DFT results

Si, (Al_Si–B_Si) defect complex, charge -1, spin 1/2, about C3v symmetry, nucleus: Si with 4 Si at 2.36 to 2.37 Å, 5.75 Å from the atom with the most spin, mean of 3 alike by r2SCAN on HSE06 geometries (remark: probably depends on the cell's size) → N↑ − N↓ in the atom's Voronoi cell 0.010 electrons